Calculated properties

NbMg3N3 [Cmcm] by PET-OMat-S (machine-learned potential) → shear modulus (Hill average) 49.17 GPa, Young's modulus (Hill average) 127.6 GPa, highest zone-centre vibration of the computed cell 802.6 cm⁻¹, Poisson's ratio (Hill average) 0.298, longitudinal speed of sound in a polycrystal 6.784 km/s, transverse speed of sound in a polycrystal 3.641 km/s
PdNiPt4Cr2 [I4/mmm] by SevenNet-l3i5 (machine-learned potential) → shear modulus (Hill average) 87.48 GPa, Young's modulus (Hill average) 230.8 GPa, highest zone-centre vibration of the computed cell 244.8 cm⁻¹, energy of mixing from CrPt2Ni and CrPt2Pd in the P4/mmm structure 18.42 meV/atom, Poisson's ratio (Hill average) 0.319, longitudinal speed of sound in a polycrystal 4.658 km/s
AuMg3Ca2 [R-3m] by DFT-PBEsol → shear modulus (Hill average) 20.46 GPa, Young's modulus (Hill average) 52.70 GPa, elastic constant C11 67.28 GPa, elastic constant C12 27.19 GPa, elastic constant C13 26.52 GPa, elastic constant C33 78.23 GPa
CdZn4S3Se2 [R3m] by PET-OMAD-S (machine-learned potential) → shear modulus (Hill average) 26.95 GPa, Young's modulus (Hill average) 71.16 GPa, elastic constant C11 102.2 GPa, elastic constant C12 50.31 GPa, elastic constant C13 40.63 GPa, elastic constant C33 128.2 GPa
SnNb5 [Cmmm] by MACE-MPA-0 (machine-learned potential) → shear modulus (Hill average) 50.53 GPa, Young's modulus (Hill average) 138.5 GPa, Poisson's ratio (Hill average) 0.371, longitudinal speed of sound in a polycrystal 5.338 km/s, transverse speed of sound in a polycrystal 2.420 km/s, elastic Debye temperature 306.0 K
Mg4TeS3 [P-43m] by DFT-PBEsol → shear modulus (Hill average) 15.81 GPa, Young's modulus (Hill average) 43.01 GPa, highest zone-centre vibration of the computed cell 337.0 cm⁻¹, energy of mixing from MgTe and MgS in the F-43m structure 42.23 meV/atom, Poisson's ratio (Hill average) 0.360, longitudinal speed of sound in a polycrystal 5.204 km/s
Ga2MgSiN4 [I-42m] by DFT-r2SCAN → shear modulus (Hill average) 111.8 GPa, Young's modulus (Hill average) 281.5 GPa, elastic constant C11 300.9 GPa, elastic constant C12 136.0 GPa, elastic constant C13 158.5 GPa
NbCu2 [I4/mmm] by SevenNet-0 (machine-learned potential) → shear modulus (Hill average) 27.01 GPa, Young's modulus (Hill average) 75.14 GPa, elastic constant C11 130.1 GPa, elastic constant C12 121.5 GPa, elastic constant C13 93.06 GPa, elastic constant C33 155.4 GPa
Ta2IrCo3 [R-3m] by PET-OMat-S (machine-learned potential) → shear modulus (Hill average) 120.7 GPa, Young's modulus (Hill average) 310.8 GPa, elastic constant C11 419.7 GPa, elastic constant C12 158.0 GPa, elastic constant C13 168.7 GPa, elastic constant C33 372.7 GPa
In6SbAs5 [Cm] by PET-MAD-S 1.6 (machine-learned potential) → shear modulus (Hill average) 23.58 GPa, Young's modulus (Hill average) 60.76 GPa, Poisson's ratio (Hill average) 0.288, Vickers hardness (empirical estimate) 3.561 GPa, longitudinal speed of sound in a polycrystal 3.800 km/s, transverse speed of sound in a polycrystal 2.073 km/s
Ga2Al4P3As3 [P-4m2] by PET-MAD-S 1.6+D3(BJ) (machine-learned potential) → shear modulus (Hill average) 44.16 GPa, Young's modulus (Hill average) 110.5 GPa, elastic constant C11 142.8 GPa, elastic constant C12 25.49 GPa, elastic constant C13 54.32 GPa, elastic constant C33 113.4 GPa
CuRu2Ta [I-4m2] by MACE-MPA-0 (machine-learned potential) → shear modulus (Hill average) 70.11 GPa, Young's modulus (Hill average) 190.8 GPa, elastic constant C11 287.3 GPa, elastic constant C12 237.3 GPa, elastic constant C13 184.1 GPa, elastic constant C33 284.8 GPa
Sn3Ge2Si [Imm2] by PET-MAD-S 1.6 (machine-learned potential) → shear modulus (Hill average) 29.75 GPa, Young's modulus (Hill average) 74.95 GPa, Poisson's ratio (Hill average) 0.260, Vickers hardness (empirical estimate) 4.492 GPa, longitudinal speed of sound in a polycrystal 4.199 km/s, transverse speed of sound in a polycrystal 2.392 km/s
Al6N5P [P31m] by PET-MAD-S 1.6+D3(BJ) (machine-learned potential) → shear modulus (Hill average) 106.3 GPa, Young's modulus (Hill average) 266.1 GPa, elastic constant C11 334.9 GPa, elastic constant C12 112.3 GPa, elastic constant C13 99.06 GPa, elastic constant C33 315.9 GPa
Ir4YSc [F-43m] by PET-MAD-S 1.6 (machine-learned potential) → shear modulus (Hill average) 74.86 GPa, Young's modulus (Hill average) 197.5 GPa, elastic constant C11 254.2 GPa, elastic constant C12 146.2 GPa, elastic constant C44 93.16 GPa, Poisson's ratio (Hill average) 0.319
ScAgNa2Cl6 [R-3] by MACE-MPA-0 (machine-learned potential) → shear modulus (Hill average) 8.78 GPa, Young's modulus (Hill average) 23.77 GPa, elastic constant C11 37.70 GPa, elastic constant C12 22.16 GPa, elastic constant C13 20.98 GPa, elastic constant C33 40.64 GPa
Sn2TiS4Se2 [P-3m1] by rVV10 → shear modulus (Hill average) 20.32 GPa, Young's modulus (Hill average) 51.50 GPa, elastic constant C11 113.5 GPa, elastic constant C12 30.43 GPa, elastic constant C13 15.17 GPa
Ag5Zn [P4/mmm] by PET-OMAD-S (machine-learned potential) → shear modulus (Hill average) 38.66 GPa, Young's modulus (Hill average) 104.1 GPa, elastic constant C11 173.5 GPa, elastic constant C12 68.88 GPa, elastic constant C13 98.71 GPa, elastic constant C33 138.8 GPa
Te [P3121] by DFT-PBEsol → shear modulus (Hill average) 23.46 GPa, Young's modulus (Hill average) 58.00 GPa, elastic constant C11 53.84 GPa, elastic constant C12 13.10 GPa, elastic constant C13 33.78 GPa, elastic constant C33 88.34 GPa; vs measured: shear modulus 16 GPa (trigonal), Young's modulus 42 GPa (hexagonal), C11 32.7 GPa (trigonal, single crystal), C12 9 GPa (single crystal, 293 K, ultrasonic), C13 24.9 GPa (single crystal), C33 70.8 GPa (single crystal)
Mg2Zn3S2Se3 [R3m] by PET-OMAD-S (machine-learned potential) → shear modulus (Hill average) 22.01 GPa, Young's modulus (Hill average) 58.70 GPa, elastic constant C11 95.31 GPa, elastic constant C12 43.07 GPa, elastic constant C13 37.02 GPa, elastic constant C33 104.9 GPa
Pt8Ir3Co [C2/m] by MACE-MPA-0 (machine-learned potential) → shear modulus (Hill average) 98.62 GPa, Young's modulus (Hill average) 264.9 GPa, highest zone-centre vibration of the computed cell 188.6 cm⁻¹, energy of mixing from IrPt2 and CoPt2 in the Immm structure -5.363 meV/atom, Poisson's ratio (Hill average) 0.343, longitudinal speed of sound in a polycrystal 4.507 km/s
hexagonal close-packed elemental barium by PET-OMAD-S (machine-learned potential) → shear modulus (Hill average) 4.36 GPa, Young's modulus (Hill average) 10.72 GPa, elastic constant C11 12.65 GPa, elastic constant C12 7.37 GPa, elastic constant C13 0.31 GPa, elastic constant C33 18.35 GPa; vs measured: Ba (Im-3m): shear modulus 4.91 GPa; Ba (bcc, Im-3m): Young's modulus 13 GPa
KFrCl2 [R-3m] by DFT-PBEsol → shear modulus (Hill average) 7.60 GPa, Young's modulus (Hill average) 19.61 GPa, elastic constant C11 23.98 GPa, elastic constant C12 8.91 GPa, elastic constant C13 12.79 GPa
MgHf3N [Pm-3m] by SevenNet-0 (machine-learned potential) → shear modulus (Hill average) 62.12 GPa, Young's modulus (Hill average) 164.2 GPa, elastic constant C11 292.5 GPa, elastic constant C12 84.28 GPa, elastic constant C44 43.36 GPa, Poisson's ratio (Hill average) 0.322
Sc5InGaN7 [R3m] by PET-OMat-S+D3(BJ) (machine-learned potential) → shear modulus (Hill average) 114.7 GPa, Young's modulus (Hill average) 289.2 GPa, elastic constant C11 388.6 GPa, elastic constant C12 123.7 GPa, elastic constant C13 100.4 GPa, elastic constant C33 386.6 GPa
RuWV3Ta [Imm2] by PET-OMat-S (machine-learned potential) → shear modulus (Hill average) 82.15 GPa, Young's modulus (Hill average) 218.9 GPa, highest zone-centre vibration of the computed cell 302.9 cm⁻¹, energy of mixing from Ta4WRu and V4WRu in the P4/mmm structure 33.77 meV/atom, Poisson's ratio (Hill average) 0.332, longitudinal speed of sound in a polycrystal 5.304 km/s
CaAl2S4 [I422] by DFT-PBEsol → shear modulus (Hill average) 25.88 GPa, Young's modulus (Hill average) 64.90 GPa, elastic constant C11 60.68 GPa, elastic constant C12 31.46 GPa, elastic constant C13 20.79 GPa
MoNbGe4 [C2/m] by SevenNet-0 (machine-learned potential) → shear modulus (Hill average) 42.10 GPa, Young's modulus (Hill average) 115.4 GPa, Poisson's ratio (Hill average) 0.370, longitudinal speed of sound in a polycrystal 5.007 km/s, transverse speed of sound in a polycrystal 2.273 km/s, elastic Debye temperature 301.0 K
FeCaOS [Cmc21] by MACE-MPA-0 (machine-learned potential) (remark: doubtful: it relaxed to a cell whose proportions differ from the given one's by over 8%) → shear modulus (Hill average) 23.40 GPa, Young's modulus (Hill average) 62.23 GPa, highest zone-centre vibration of the computed cell 437.4 cm⁻¹, Poisson's ratio (Hill average) 0.330, longitudinal speed of sound in a polycrystal 5.296 km/s, transverse speed of sound in a polycrystal 2.671 km/s
AlSc2YN4 [R3m] by DFT-PBEsol → shear modulus (Hill average) 133.8 GPa, Young's modulus (Hill average) 329.9 GPa, elastic constant C11 387.8 GPa, elastic constant C12 125.4 GPa, elastic constant C13 97.78 GPa, elastic constant C33 432.8 GPa
SbAlSe3 [R3m] by optB86b-vdW → shear modulus (Hill average) 18.57 GPa, Young's modulus (Hill average) 47.81 GPa, elastic constant C11 88.38 GPa, elastic constant C12 37.88 GPa, elastic constant C13 18.50 GPa
BiCdMgLi2Sb [Pmm2] by PET-MAD-S 1.6 (machine-learned potential) → shear modulus (Hill average) 24.77 GPa, Young's modulus (Hill average) 61.03 GPa, Poisson's ratio (Hill average) 0.232, longitudinal speed of sound in a polycrystal 3.682 km/s, transverse speed of sound in a polycrystal 2.176 km/s, elastic Debye temperature 243.9 K